Computed values

Ba3Zr2S7 (I4/mmm) by r²SCAN+rVV10 → m*_DOS,e 0.74 m0, electron effective mass in the lightest direction 0.20 m0, CB to CB+1 separation ΔE at the CBM k-point 0.07 eV, hole DOS mass 1.88 m0, smallest principal effective mass of holes 0.74 m0, hole effective mass in the heaviest direction 1.56 m0
K2CrAs (Cmcm) by r²SCAN+rVV10 → m*_DOS,e 4.37 m0, electron effective mass in the lightest direction 1.46 m0, electron effective mass in the heaviest direction 2.67 m0, CB to CB+1 separation ΔE at the CBM k-point 0.00 eV, hole DOS mass 4.46 m0, smallest principal effective mass of holes 1.50 m0
Cs₂Sn₂O₃ (Pnma) by r²SCAN+rVV10 → m*_DOS,e 5.67 m0, electron effective mass in the lightest direction 1.02 m0, electron effective mass in the heaviest direction 3.18 m0, CB to CB+1 separation ΔE at the CBM k-point 0.13 eV, hole DOS mass 6.89 m0, smallest principal effective mass of holes 2.53 m0
LiCrS₂ (P3̄m1) by r2SCAN → m*_DOS,e 3.24 m0, electron effective mass in the lightest direction 1.04 m0, electron effective mass in the heaviest direction 3.85 m0, CB to CB+1 separation ΔE at the CBM k-point 0.09 eV, hole DOS mass 4.02 m0, smallest principal effective mass of holes 1.09 m0
In₂Te₂S (Imm2) by r2SCAN → m*_DOS,e 0.179 m0, electron effective mass in the lightest direction 0.168 m0, electron effective mass in the heaviest direction 0.222 m0, CB to CB+1 separation ΔE at the CBM k-point 1.54 eV, hole DOS mass 2.172 m0, smallest principal effective mass of holes 0.69 m0
ZnCl₂ (R3̄m) by r²SCAN+rVV10 → m*_DOS,e 1.357 m0, electron effective mass in the lightest direction 0.527 m0, electron effective mass in the heaviest direction 0.749 m0, CB to CB+1 separation ΔE at the CBM k-point 2.69 eV, hole DOS mass 14.72 m0, smallest principal effective mass of holes 1.917 m0
CsKP₃ (Fmmm) by r2SCAN → m*_DOS,e 1.827 m0, electron effective mass in the lightest direction 0.61 m0, electron effective mass in the heaviest direction 0.91 m0, CB to CB+1 separation ΔE at the CBM k-point 0.42 eV, hole DOS mass 0.793 m0, smallest principal effective mass of holes 0.537 m0
PbHgBr₃ (C2/m) by r2SCAN → m*_DOS,e 1.93 m0, electron effective mass in the lightest direction 0.69 m0, electron effective mass in the heaviest direction 1.40 m0, CB to CB+1 separation ΔE at the CBM k-point 1.63 eV, hole DOS mass 5.45 m0, smallest principal effective mass of holes 1.01 m0
PbSe (Cmcm) by r²SCAN+rVV10 → m*_DOS,e 1.00 m0, electron effective mass in the lightest direction 0.11 m0, electron effective mass in the heaviest direction 0.44 m0, CB to CB+1 separation ΔE at the CBM k-point 2.26 eV, hole DOS mass 0.81 m0, smallest principal effective mass of holes 0.15 m0; vs observed: PbSe (Fm-3m): electron mass 0.3 m_e (average weighted mass); PbSe (halite, Fm-3m): hole mass 0.34 m_e
SrCdZnP2 (P21/m) by r2SCAN → m*_DOS,e 0.50 m0, electron effective mass in the lightest direction 0.14 m0, electron effective mass in the heaviest direction 2.69 m0, CB to CB+1 separation ΔE at the CBM k-point 0.54 eV, hole DOS mass 0.51 m0, smallest principal effective mass of holes 0.25 m0
Li₂ThN₂ (P3̄) by r2SCAN → m*_DOS,e 3.67 m0, electron effective mass in the lightest direction 1.44 m0, electron effective mass in the heaviest direction 1.59 m0, CB to CB+1 separation ΔE at the CBM k-point 0.05 eV, hole DOS mass 1.05 m0, smallest principal effective mass of holes 0.97 m0
Ca2CrSbO6 (P21/c) by r²SCAN+U → m*_DOS,e 1.08 m0, minimum interband spacing to the next-higher band over near-edge electron states 0.00 eV, electron effective mass in the lightest direction 1.07 m0, electron effective mass in the heaviest direction 1.31 m0, CB to CB+1 separation ΔE at the CBM k-point 1.31 eV, hole DOS mass 2.92 m0